Simulation summary

r²SCAN predicts that PtInSi2 (P1, No. 1) has a formation energy of -0.32 eV per atom.
r²SCAN predicts that YScVN3 (P3m1) has a volume of 11.5 Å³ per atom.
r²SCAN gives Ni3Pd13 (Amm2, No. 38) a density of 11.28 g/cm³, an energy above competing phases of 20 meV/atom, a cohesive energy of 4.20 eV/atom and a states at Fermi level of 0.86 per eV per atom.
r2SCAN+rVV10 predicts that Na4MgWO6 (C2/m) has a net magnetic moment of 0.00 μB per atom.
r²SCAN gives Ba5GeN2 (P-62c, No. 190) a calculated band gap of 0.00 eV.
r²SCAN gives Sc4ZrN2 (P63/mmc, No. 194) a density of 4.15 g/cm³, an energy above competing phases of 64 meV/atom, a cohesive energy of 5.68 eV/atom and a states at Fermi level of 0.56 per eV per atom.
r²SCAN gives Ni4Pd4CuCd (P4/mmm, No. 123) a volume of 13.3 Å³ per atom.
r2SCAN+rVV10 predicts that the Mg2HgCdTe4(110) surface (I-4, No. 82) (remark: perhaps lowered by a distortion) has a surface energy of 0.46 J/m².
r²SCAN predicts that CoAl3O6 (Pc, No. 7) has a formation energy of -2.80 eV per atom.
r2SCAN+rVV10 predicts that Y2ZrN2S2 (P21/c) has a net magnetic moment of 0.00 μB per atom.
r2SCAN+rVV10 predicts that GdBrCl (P63mc) has a density of 5.43 g/cm³, an energy above competing phases of 4 meV/atom and a cohesive energy of 4.56 eV/atom.
r²SCAN gives Mn2NiGe (I4/mmm, No. 139) a formation energy of -0.20 eV per atom.